First-principles data

According to r2SCAN+rVV10, CaP₂Zn₂ (space group No. 164) has a lightest principal electron mass of 0.25 m0, an effective electron mass mn* in the direction of largest mass of 1.45 m0, a CB to CB+1 separation ΔE at the CBM k-point of 2.17 eV, a smallest splitting between the lowest and next conduction bands near the conduction band minimum of 1.57 eV, an energy separation between the CBM and the opposite-spin conduction band edge of 0.00 eV and a hole effective mass in the lightest direction of 0.32 m0.
According to HSE06 hybrid DFT, O₁₂Ra₄TiZr₃ (space group No. 123) has a net magnetic moment μ of 0.00 μB/atom.
According to Boltzmann equation in the hybrid HSE06, Sm2CoMnO6 (space group P21/c) has an off-diagonal share of the lattice thermal conductivity at 300 K in an HSE06 BTE calculation of 6.42 % and a mean relative phonon linewidth at 300 K (BTE, HSE06) of 2.04 %.
According to r2SCAN meta-GGA, Cu₂GeHgS₃Se (space group No. 8) has a largest eigenvalue of κ_lat (r2SCAN, phonon BTE, T = 300 K) of 1.87 W/mK.
According to Boltzmann equation in r2SCAN+U, Al₂Bi₂Ga₂O₉ (space group No. 55) has a r2SCAN+U coherence fraction κC/(κP + κC) at 300 K of 6.9 %, a κL,max/κL,min at 300 K from the r²SCAN+U phonon BTE of 1.43, a smallest principal value of the lattice thermal conductivity tensor at 300 K from the Boltzmann transport equation with r²SCAN+U of 5.45 W/mK, a r2SCAN+U average phonon linewidth-to-frequency ratio at 300 K of 1.6 % and a Tr(κph)/3 at 300 K from the phonon Boltzmann equation at the r2SCAN+U level of 6.51 W/mK.
At the r2SCAN+rVV10 level, As₂S₂Se (space group No. 14) shows a ΔEf of -0.15 eV atom⁻¹.
At the r2SCAN+rVV10 level, a (001)-oriented GaSb₂Te surface (space group No. 123) shows an E_surf of 0.43 J m⁻².
At the r2SCAN+rVV10 level, In₃S₂Te₂ (space group No. 12) shows a degree of current spin polarization (negative when minority-spin dominated) of 0.00 %, a root-mean-square Fermi speed ⟨v_F²⟩^(1/2) of 7.16 10⁵ m/s, a smallest principal plasma frequency of 2.58 eV, a resistivity–mean free path product of 32.0 10⁻¹⁶ Ω m², a ρ × λ (best axis) of 24.9 10⁻¹⁶ Ω m² and a ρ0λ along the worst transport axis of 52.3 10⁻¹⁶ Ω m².
According to r2SCAN meta-GGA, a (021)-oriented Cd₃O₄Zn surface (space group No. 65) has an E_surf of 0.64 J m⁻².
According to PBEsol, quasi-harmonic to first order, CaGeSe₂ (space group No. 6) has a PBEsol Grüneisen parameter γ at 300 K of 0.98 and an isochoric thermal pressure coefficient at 300 K calculated with the PBEsol functional of 1.60 MPa/K.
According to AMSET without the carriers' screening of phonons (r2SCAN's bands fitted to HSE06's, with spin-orbit coupling), HP3-silicon disulfide has a μn at 600 K from AMSET of 26 cm² V⁻¹ s⁻¹, an n-type PF_max at 600 K calculated with AMSET of 14.1 μW/(cm K²), an AMSET-predicted Seebeck coefficient α at 600 K for 10¹⁹ cm⁻³ electron doping of -362 μV/K, a peak dimensionless figure of merit for electron carriers at 600 K with an assumed phonon thermal conductivity κph of 0.48, an AMSET electron mobility along the second-best axis at 600 K of 19 cm² V⁻¹ s⁻¹ and a 1/τ_POP (electrons, pure crystal, 600 K) of 112.0 per ps.
According to r2SCAN+U, FeLi₁₁O₂₈W₇ (space group No. 8) has a net magnetic moment μ of 0.00 μB/atom.